Calculated properties

tantalum nitride TaN (space group P$\bar{6}$m2, no. 187), WC-type structure, in biaxial tension in (11-20), equal strains in the plane, free along its normal by GGA-PBEsol -> true stress averaged over the two in-plane directions at ε$_{biax}$ = 12% 54.3 GPa, true stress averaged over the two in-plane directions at ε$_{biax}$ = 14% 53.9 GPa, true stress averaged over the two in-plane directions at ε$_{biax}$ = 16% 28.6 GPa
aluminum nitride AlN (space group P6$_3$mc, no. 186), wurtzite structure, in uniaxial strain normal to (10-10), lateral lattice held by GGA-PBEsol -> σ$_{true}$ (tension, ε = 18%) 44.6 GPa, σ$_{true}$ (tension, ε = 21%) 43.6 GPa
amorphous indium gallium zinc oxide with an atomic ratio of In:Ga:Zn = 1:3:2, O atom (bonded to 1 Ga and 2 Zn at 1.81 to 1.92 Å), defect-free, quenched sample 7 by HSE06 on r2SCAN geometries (remark: such values missed their lab check; a learned potential made the glass) -> ¹⁷O quadrupole coupling C_Q (eQV_zz/h) 5.88 MHz
AlSb (space group F-43m), P on Al's site by DD-RSH-CAM (remark: a charge may not be stable) -> lowest stable charge state -2 e
oxygen interstitial defect in a-Ga-Zn-O, Ga/Zn = 1/1, at a site where it rests at charge 0 as a peroxide ion, with O bonded to Zn at 1.96 Å, Zn at 1.98 Å, and O bonded to Ga at 1.91 Å, Zn at 2.17 Å, Fermi level at the conduction band minimum, against ½O2 by HSE (remark: a learned potential made the glass; not checked against measurements, and a related check on crystals missed; a single hole may be bound too weakly; one site in one model) -> formation energy in charge state -1 -0.10 eV
gaseous formic acid (HCOOH), O atom (bonded to H and C), isolated molecule by PBEsol ΔSCF on r2SCAN+rVV10 geometries -> vacuum-referenced O 1s core-level binding energy calibrated against one experimental peak 540.77 eV, O 1s BE shift from O with 2 bonded H neighbors in H$_2$O vapor 0.87 eV
gaseous COS, name: carbonyl sulfide by binary-encounter-Bethe (BEB) theory on Hartree-Fock orbitals with an ωB97M-V threshold -> maximum total ionisation cross section by electron impact 5.76 Å²
H abstraction from CH$_3$CH$_2$OH* by Me-amd* yielding CH$_3$CH$_2$O* and HMe-amd* on the (111) surface of copper, HMe-amd: N,N'-dimethylacetamidine, Me-amd: N,N'-dimethylacetamidinate by RPBE//rev-vdW-DF2 -> transition-state energy relative to the separately adsorbed reactants 0.37 eV